Computed values

At the rev-vdW-DF2//r2SCAN+rVV10 level, the reaction [C5H13O2Si]* + HfCl4 → Cl* + [C5H13O2Si]HfCl3* at a full inhibitor layer of trimethoxy(propyl)silane (bound by Si(nPr)(OMe)3 + H* → SiC5H13O2* + CH4O; 2.3 per nm²) on hydroxylated m-ZrO2(-111) surface (4.5 bridging OH/nm²) (1.33 nm² cell) (remark: not checked against measurements; from a constrained structure, not a true saddle; the constraint may raise the top) shows an apparent barrier (transition state vs. separated reactants) of 0.97 eV and an activation energy from the adsorbed state of 1.30 eV.
At the ωB97M-V//r2SCAN+rVV10 level, the reaction [C8H11O2Si]* + Mo(CO)6 → [C8H11O2Si]Mo(CO)5* + CO at a full inhibitor layer of trimethoxy(phenyl)silane (bound by SiPh(OMe)3 + H* → SiC8H11O2* + CH4O; 2.1 per nm²) on a-SiO2 with a surface OH coverage of 4.1 per nm² (1.45 nm² cell) (remark: not checked against measurements; one patch of a glass that a learned potential made; the slab has a lower form) shows an apparent barrier (transition state vs. separated reactants) of 0.52 eV, an activation energy from the adsorbed state of 1.18 eV, an adsorbed-product state energy with respect to the isolated reactants of -0.04 eV and a reaction energy between isolated reactants and isolated products of 0.21 eV.
According to r2SCAN+rVV10, the reaction O-H* + Ru(EtCp)2 → O-Ru(EtCp)* + EtCpH (Ru(EtCp)2 = bis(ethylcyclopentadienyl)ruthenium) at a full inhibitor layer of trimethoxy(propyl)silane (bound by Si(nPr)(OMe)3 + H* → SiC5H13O2* + CH4O; 2.0 per nm²), less one molecule per cell, on a-TiO2 with a surface OH coverage of 4.1 per nm² (1.46 nm² cell) (remark: not checked against measurements; one patch of a glass that a learned potential made) has an apparent barrier (transition state vs. separated reactants) of 0.93 eV, an activation energy from the adsorbed state of 1.87 eV, an E_TS(inhibited) − E_TS(uninhibited), each at its best site of 0.52 eV, an adsorbed-product state energy with respect to the isolated reactants of -0.08 eV and a reaction energy between isolated reactants and isolated products of 1.68 eV.
According to rev-vdW-DF2//r2SCAN+rVV10, the reaction Hf(NMe2)4 → C8H23HfN4* + H* (by C-H scission; Hf(NMe2)4 = tetrakis(dimethylamido)hafnium) at a full inhibitor layer of iodoethane (bound by EtI → C2H4* + I* + ½ H2; 2.5 per nm²), less one molecule per cell, on bare (0001) face of ruthenium (1.57 nm² cell) (remark: not checked against measurements; the inhibitors move aside, over an unknown barrier) has an apparent barrier (transition state vs. separated reactants) of -0.43 eV, an activation energy from the adsorbed state of 0.26 eV and an E_TS(inhibited) − E_TS(uninhibited), each at its best site of 2.41 eV.
According to rev-vdW-DF2//r2SCAN+rVV10, the reaction O-H* + AlMe2(OiPr) → O-AlMe2* + iPrOH (AlMe2(OiPr) = isopropoxodimethylaluminium) at a full inhibitor layer of bis(dimethylamino)dimethylsilane (bound by SiMe2(NMe2)2 + H* → SiC4H12N* + C2H7N; 1.8 per nm²) on a-Al2O3 with a surface OH coverage of 7.2 per nm² (1.11 nm² cell) (remark: not checked against measurements; one patch of a glass that a learned potential made; the slab has a lower form) has an apparent barrier (transition state vs. separated reactants) of -0.35 eV, an activation energy from the adsorbed state of 1.33 eV, an E_TS(inhibited) − E_TS(uninhibited), each at its best site of 1.81 eV, an adsorbed-product state energy with respect to the isolated reactants of -0.83 eV and a reaction energy between isolated reactants and isolated products of -0.49 eV.
According to optB88-vdW//r2SCAN+rVV10, the reaction N-H* + MoCl5 → N-MoCl4* + HCl at a full inhibitor layer of 1,2-ethanedithiol (bound by ethanedithiol + NH2* → C2H5S2* + NH3; 3.4 per nm²), less one molecule per cell, on amorphous Si3N4 with surface densities of 4.3 NH2 and 4.3 NH per nm² (1.16 nm² cell) (remark: not checked against measurements; an unconfirmed saddle; its edge-sharing tetrahedra may be unusually reactive; one patch of a glass that a learned potential made; the reference layer relaxed to a lower form; the slab has a lower form) has an apparent barrier (transition state vs. separated reactants) of -0.19 eV, an activation energy from the adsorbed state of 1.23 eV and an E_TS(inhibited) − E_TS(uninhibited), each at its best site of 0.83 eV.
At the PBE0-D3(BJ) on r2SCAN+rVV10 geometries level, the reaction Si-O + CH3OH → Si-OCH3 + H-O of one molecule with one Si-O bond in amorphous organosilicate dielectric (SiCOH) averaging 0.67 methyl groups per silicon atom (simulated as Si27C18O45H54) (at one 1.62 Å bond picked as typical, with the attacked Si bonded to 3 O and 1 C, and the leaving O to 2 Si at an angle of 150° to the bond) (remark: barely checked against measurements; the glass is a bond-switching model; probably about 0.2 eV too low, to judge by coupled cluster on molecules) shows a barrier height ΔE‡ relative to the infinitely separated molecule and glass of 1.36 eV and a reaction barrier measured from the molecule's most stable state beside the bond of 1.73 eV.
At the rev-vdW-DF2//r2SCAN+rVV10 level, the reaction Hf(NMe2)4 → C8H23HfN4* + H* (by C-H scission; Hf(NMe2)4 = tetrakis(dimethylamido)hafnium) at a full inhibitor layer of 2,2,6,6-tetramethyl-3,5-heptanedione (enol) (bound by Hthd → C11H19O2* + ½ H2; 1.3 per nm²), less one molecule per cell, on bare (110) face of tungsten (1.48 nm² cell) (remark: not checked against measurements) shows an apparent barrier (transition state vs. separated reactants) of -2.34 eV, an activation energy from the adsorbed state of 0.38 eV, an E_TS(inhibited) − E_TS(uninhibited), each at its best site of 0.70 eV and an adsorbed-product state energy with respect to the isolated reactants of -3.37 eV.